Computed values

r2SCAN meta-GGA predicts that AgCuCdSiSe4 in I-4 has an average volume per atom of 24 Å³ per atom.